formula & symmetry & method & formation energy [eV/atom] \\
\hline
CoNiAlSi & F$\bar{4}$3m & r2SCAN & -0.47 \\
Zr$_2$Mo$_3$C$_5$ & P$\bar{6}$m2 & r2SCAN & -0.47 \\